DD-r2SCAN + one-dimensional multiphonon theory with HSE06 coupling predicts that a vacancy–Cu defect pair (V_Zn–Cu_Zn) in wurtzite OZn (P6₃mc) (spin magnetic moments of 4 and 3 μB in charge states +1 and 0, respectively) (remark: the spin is unsure; a lower electronic state was found; the carrier changes its orbital on the way; from an extrapolated curve; near or past the s-wave limit, so it only shows fast capture; such values missed their lab check badly, and real capture can be far faster) has a direct multiphonon capture cross-section at 300 K (hole capture at charge 0) of 3.2e-14 cm².

transition-state theory on RPBE//r2SCAN+rVV10 predicts that the ligand transfer F* + CCl4 → Cl* + CFCl3, which hands Cl to a top Al atom (originally bonded to 4 F and 2 O) on AlOF in amorphous form (A = 1.39 nm² per surface cell) (remark: r2SCAN+rVV10 missed its lab check on barriers; a higher saddle may lie on the way; one site of one small amorphous model; the starting site has a lower form; this method's largest rise lies between other states) has a log10 of the rate of crossing the barrier in s⁻¹ (from the gas at 1 Torr, per free site, 150 °C) of -18.5, a log10 of the rate of crossing the barrier in s⁻¹ (from the gas at 1 Torr, per free site, 250 °C) of -14.6 and a log10 of the rate of crossing the barrier in s⁻¹ (from the gas at 1 Torr, per free site, 350 °C) of -12.0.

optB88-vdW//rev-vdW-DF2 predicts that the reaction C2* → 2 C* on Ru/Si-terminated CsCl-type RuSi(110) precovered with 12.3 Si per nm² (lateral cell area: 0.97 nm²) (remark: the same calculation in rev-vdW-DF2 missed its lab check on clean surfaces' barriers; the saddle has no imaginary mode on a rigid slab) has a reverse activation barrier from the separately adsorbed products of 1.47 eV.

r²SCAN gives diffusion of interstitial Co in m-O₂Zr (path: the lowest for long-range travel along one line, charge +2) (remark: a change of spin could lower the barrier; a rival form or path lies close; the supercell may bias an open shell's anisotropy; not checked against measurements) a lowest principal value of the saddle's elastic dipole less the ground state's orientation average (positive if it expands the crystal) of 4.5 eV, a middle principal value of the saddle's elastic dipole less the ground state's orientation average (positive if it expands the crystal) of 4.6 eV and a highest principal value of the saddle's elastic dipole less the ground state's orientation average (positive if it expands the crystal) of 15.1 eV.

r2SCAN+rVV10 gives a C atom (bonded to 3 H and O; one of 4 alike) of intact adsorbed Hf(OMe)4 on F-terminated amorphous SiO₂ (4.1 F nm⁻²) (at a coverage of 0.69/nm²) (remark: one small patch, and a learned potential made the glass; the surface is metastable, as it has a lower form; at best metastable, as a reacted form is lower) a bond length C-H of 1.09 Å, a bond length C-O of 1.40 Å and a height above the adsorbate-free surface's top heavy atom of 1.5 Å.

r2SCAN+rVV10 on rev-vdW-DF2 geometries gives an ordered monolayer of the thiol C6H5F9S (R-SH → RS* + ½ H2, R = 1H,1H,2H,2H-perfluorohexyl) on bare Pt(111) (3 molecules per nm², 1 per cell) (remark: not checked against measurements) a reaction energy per molecule (from the uncoated surface and the gas, negative if favourable) of -2.35 eV and a work function of the uncoated surface of 5.84 eV.

GGA-PBEsol predicts that Li at the Σ5 (310)[001] symmetric tilt grain boundary in fcc Cu (one solute atom per 0.81 nm²) (remark: only its sign in r2SCAN was checked against measurements) has a Rice-Wang change in the work of separation per solute atom (negative if embrittling) (solute at its most stable site on either fracture surface) of -0.65 eV.

DD-PBE0 on HSE06 geometries predicts that a Si–C defect pair (Si_Hf–C_O) in HfO₂ (Pca2₁) (defect charge +1, S = 1/2, O position (4 × Hf, d_avg = 2.18 Å), ~C1 point symmetry) (remark: the electron may be partly the host's own) has a net spin on all the C atoms of 0.72 electrons, a net spin on all the Hf atoms of 0.04 electrons, a net spin on all the O atoms of 0.21 electrons and a net spin on all the Si atoms of 0.02 electrons.

ωB97M-V/C-PCM//B3LYP-D4 gives the cleavage of the Ge–Si bond by aqueous HF₂⁻ in the GeH₂(SiH₃)-SiH₃ cluster model of SiGe (no further explicit waters, etchant at 1 mol/L, direct path with no adduct) (remark: this method missed its lab check; the change with temperature is unreliable; with so few waters the barrier may be far off; ωB97M-V's barriers for Ge and SiGe are far above those from measured etch rates) a log10 of the Eyring rate per bond in s⁻¹ (80 °C, 1 mol/L of etchant) of -9.1.

DD-PBE0 on HSE06 geometries predicts that Mo on the Si site in 4H-CSi (4H polytype, charge 0, spin 1, on the quasi-cubic site of Si, about C3v symmetry, nucleus: Si with 4 C at 1.87 to 1.90 Å, 3.04 Å from the atom with the most spin, mean of 3 alike) has a net spin on the atom (in its Voronoi cell) of 0.018 electrons.

harmonic transition-state theory on rev-vdW-DF2 gives splitting of chemisorbed CH₂CHNH₂ into adsorbed CHCHNH₂ and a hydrogen adatom on Al-terminated Ni₂Al₃(101̄1) (remark: this method missed its lab check on barriers; a much lower path may exist) a log10 of the forward rate constant in s⁻¹ (200 °C) of -1.4, a log10 of the forward rate constant in s⁻¹ (300 °C) of 1.2, a log10 of the forward rate constant in s⁻¹ (400 °C) of 3.1, a log10 of the backward rate constant in s⁻¹ (300 °C, per site at unit coverages) of 1.6 and a log10 of the reaction probability per collision from the gas (300 °C) of 0.0.

r²SCAN predicts that a free-standing 1.24 nm thick (010) film of TiSi2 (Fddd) (with a the shortest axis and c the longest, 18 atomic layers, both faces Si-terminated and cut 0.72 Å above the next Ti layer, with 4.9 F atoms/nm² adsorbed in an ordered layer on the top face) has a height of F above the film's highest atom of 1.37 Å and a shortest distance from adsorbed F to Ti of 1.80 Å.

HSE gives Sn on the P site in zinc-blende GaP (F4̄3m) (charge +1, spin 1, about C3v symmetry, nucleus: Ga with 3 P at 2.32 to 2.34 Å and 1 Sn at 2.64 Å, 2.64 Å from the atom with the most spin, mean of 3 alike) (remark: the ground state is unsure) a net spin on the atom (in its Voronoi cell) of 0.150 electrons, a net s spin on the atom (in its PAW sphere) of 0.002 electrons, a net p spin on the atom (in its PAW sphere) of 0.109 electrons and a net d spin on the atom (in its PAW sphere) of 0.021 electrons.

HSE gives a Si–La defect pair (Si_Hf–La_Hf) in zircon-type HfO₄Si (charge -2, spin 1/2, about C1 symmetry, nucleus: Hf with 8 O at 2.00 to 2.36 Å, 3.94 Å from the atom with the most spin) (remark: the isotropic part lacks core polarization) an isotropic ¹⁷⁷Hf hyperfine coupling a of -1.53 MHz and an axial ¹⁷⁷Hf hyperfine coupling b (A∥ = a + 2b) of -0.08 MHz.

r²SCAN gives In at the Σ11 symmetric tilt grain boundary of bcc Mo with boundary plane (113) and tilt axis [11̄0] (solute at the most compressed Mo site of the GB, 1 atom per 0.99 nm²) (remark: this method missed its lab check) a segregation energy from a substitutional site in bulk Mo (negative if bound) of -0.11 eV.

rev-vdW-DF2 gives the reaction RhCp(CO)2* + O* → Rh(CO)2* + cyclo[CH(O)CHCHCHCH]* on Rh(211) precovered with 7.9 O per nm² (1.78 nm² cell) (remark: this method missed its lab check on clean surfaces' barriers; the layer rearranges into a higher form than its reference, and a lower one may exist; the clean surface's cell may differ in width) an energy of the transition state less that on the clean surface, both relative to the gas of 3.09 eV.

r2SCAN + harmonic transition-state theory predicts that near-interface V_O for SiO₂ on the polar c-plane faces of 4H-SiC (3.5 Å into the amorphous SiO2 from interface 1, the Si face, (0001), of 4H-SiC against SiO2, total charge +1, reaction: Si-H-Si → Si-Si + H on a nearby anion) (remark: one path at one site in one model; the products have a lower arrangement; only H's modes are counted; no tunnelling; not checked against measurements) has a kinetic isotope effect on the reverse rate, hydrogen over deuterium (at 125 °C) of 4.0 and a kinetic isotope effect on the reverse rate, hydrogen over deuterium (at 400 °C) of 2.4.

optB88-vdW on rev-vdW-DF2 geometries gives an ordered monolayer of the aminosilane C14H16F17NSi (O-H* + R-SiMe2(NMe2) → O-SiMe2R* + HNMe2, R = 1H,1H,2H,2H-perfluorodecyl) on hydroxylated rutile SnO2(110), with 4.7 terminal OH and 4.7 bridging OH per nm² (Γ = 3.11 molecules nm⁻², 2/cell) (remark: this kind of calculation missed its lab check; sensitive to the slab's thickness; such changes were mostly too negative) a change in work function on coating (the step in the vacuum level, with no band bending) of 0.93 eV.

GGA-PBEsol gives diffusion of C_i along the (110) twin interface in NiSi (MnP type) (remark: not checked against measurements) a migration barrier (along [001]) of 1.41 eV, a migration barrier (along [1-10]) of 1.41 eV, a migration barrier in the easiest direction minus the bulk's of 0.47 eV and a migration barrier in the easiest direction minus the bulk's, plus the segregation energy of -0.26 eV.

r2SCAN-D4//ωB97X-D3(BJ) predicts that the gas-phase dissociative ionization e⁻ + MnCp(CO)(NH3) → MnCp(NH3) + CO⁺ + 2 e⁻ (remark: not checked against measurements; a ground state's spin is unsure) has a thermochemical threshold energy at 0 K of 15.55 eV.

LAK on r2SCAN geometries gives a Zn atom (bonded to 4 O at 1.89 to 2.14 Å) in a-InGaZnO (In:Ga:Zn = 1:1:2) (no defects, quench #8) (remark: such values missed their lab check; a learned potential made the glass) a quadrupole coupling C_Q of ⁶⁷Zn of 28.0 MHz.

LAK on r2SCAN geometries gives an O atom (bonded to 1 Ga and 2 Zn; 3.19 Å from the defect) at an O vacancy (charge +2; the missing O was bonded to 2 In and 2 Zn; nearest metals In at 2.4 Å, In at 2.4 Å, Zn at 2.6 Å, Zn at 3.4 Å and Zn at 3.5 Å) in a-InGaZnO (In:Ga:Zn = 2:1:3) (remark: such values missed their lab check; a learned potential made the glass) a quadrupole coupling C_Q of ¹⁷O of 1.89 MHz.

RPBE on rescaled r2SCAN geometries gives cleavage through a sheet of S on Ir sites in the (111) plane of Ir (Fm-3m) (3.91 S per nm² or 1 per 4 primitive cells of the plane, neutral cell, cut between atomic planes 2.22 Å apart) (remark: the same calculation in r2SCAN missed its lab check) a change in the relaxed work of separation per S atom (its segregation energy from the crystal to the new surface, negative if it embrittles) of -2.36 eV and a relative change in the relaxed work of separation (from the pure crystal's) of -34.8 %.

rev-vdW-DF2 gives the reaction Ru(C2H5)Cp(CO)2* → Ru(C2H5)Cp(CO)* + CO* on Ru(0001) precovered with 5.0 O per nm² (lateral cell area: 1.59 nm²) a Ru-C distance in the transition state (breaking bond) of 2.54 Å, a magnitude of the transition state's imaginary frequency (rigid slab) of 112 cm-1, a net Bader charge on the adsorbate in the transition state of -0.43 e and a zero-point correction to the forward barrier of -0.01 eV.